NSiY3 in Cmcm, no. 63, ε_biax = +0.5% in the (001) plane
functional: r²SCAN
maximum first-shell bond length around yttrium: 2.476 angstrom
ε_⊥ (normal to the (001) plane): -0.310 %

Y4S3O4 in Amm2, at 4.5 GPa
functional: HSE
maximum first-shell bond length around yttrium: 2.268 angstrom
volumetric strain: -4.029 %

AsBiP4Y6 in C2/m, no. 12, under uniaxial strain of +0.8% in the [001] direction
functional: r²SCAN
maximum first-shell bond length around yttrium: 3.041 angstrom
mean lateral strain ε_lat: -0.191 %

La3Y2LuO9 in P3m1
functional: r²SCAN
remark: doubtful: the result may have an error that comes from the set-up or the analysis
maximum first-shell bond length around yttrium: 2.562 angstrom

La2O6ScY in P21/c, no. 14, ε_biax = +1.6% in the (001) plane
functional: HSE
maximum first-shell bond length around yttrium: 2.274 angstrom
ε_⊥ (normal to the (001) plane): -1.470 %

CoSmY in Immm, no. 71, ε_biax = +0.5% in the (100) plane
functional: GGA-PBEsol
remark: doubtful
maximum first-shell bond length around yttrium: 2.754 angstrom
ε_⊥ (normal to the (100) plane): -0.309 %

Lu2Pd6Sc3Y in Immm, no. 71, under uniaxial strain of +0.5% in the [001] direction
functional: r²SCAN
maximum first-shell bond length around yttrium: 2.969 angstrom
mean lateral strain ε_lat: -0.170 %

AuOSY in Cmme, no. 67
functional: HSE
maximum first-shell bond length around yttrium: 2.249 angstrom

Sn2Y in Cmcm, no. 63, ε_biax = +1.2% in the (001) plane
functional: r²SCAN
maximum first-shell bond length around yttrium: 3.509 angstrom
ε_⊥ (normal to the (001) plane): -0.839 %

Ge2O12Y5 in C2/m, no. 12, under uniaxial strain of -2.4% in the [100] direction
functional: r²SCAN
maximum first-shell bond length around yttrium: 2.381 angstrom
mean lateral strain ε_lat: 0.828 %